First-principles data

molybdenum hemicarbide (Mo2C) in Pbcn, uniaxial tension along [001] in the ζ-Fe2N-type cell (a < c < b), remaining stress components fully relaxed / r2SCAN meta-GGA / minimum acoustic wave modulus ρv_min² (10% strain in tension) 79.4 GPa / minimum acoustic wave modulus ρv_min² (12.5% strain in tension) 55.3 GPa
zinc monoxide (ZnO) in P63mc, wurtzite-type, uniaxial tensile stress ∥ [0001] added to a fixed isotropic tension of 2 GPa, cell otherwise relaxed, stress and strain taken from the prestressed state / r2SCAN meta-GGA / minimum acoustic wave modulus ρv_min² (15% strain in tension) 21.3 GPa
dinickel silicide (Ni2Si) in Pnma, Co2Si prototype, b < a < c setting, pure shear stress on (010) along [001], other strains free to relax / r2SCAN meta-GGA / stiffness of the softest long-wavelength acoustic mode at a shear strain of 14% 11.6 GPa
cobalt metal (Co) in P63/mmc, [2-1-13] tensile deformation with full transverse and shear relaxation / DFT (PBEsol) / minimum acoustic wave modulus ρv_min² (7.5% strain in tension) 29.5 GPa
niobium trialuminide (NbAl3) in I4/mmm, D0₂₂, uniaxial deformation normal to (100) with the transverse lattice clamped / r2SCAN meta-GGA / minimum acoustic wave modulus ρv_min² (12% strain in tension) 47.3 GPa
tantalum(IV) carbide (TaC) in Fm-3m, pure shear stress on the (001) plane in the [110] direction / r2SCAN meta-GGA / stiffness of the softest long-wavelength acoustic mode at a shear strain of 14% 156.2 GPa / stiffness of the softest long-wavelength acoustic mode at a shear strain of 17.5% 115.8 GPa
Pt in Fm-3m, in tension along [100], other stresses relaxed / r2SCAN meta-GGA (remark: a lower, probably false magnetic state was set aside) / minimum acoustic wave modulus ρv_min² (5% strain in tension) 6.3 GPa
titanium diboride (TiB2) in P6/mmm, AlB2-type, (0001)[1-100] shear, other stress components relaxed / r2SCAN meta-GGA / stiffness of the softest long-wavelength acoustic mode at a shear strain of 24.5% 50.6 GPa
BAs in F-43m, in uniaxial strain normal to (111), lateral lattice held / r2SCAN meta-GGA / minimum acoustic wave modulus ρv_min² (12% strain in tension) 70.3 GPa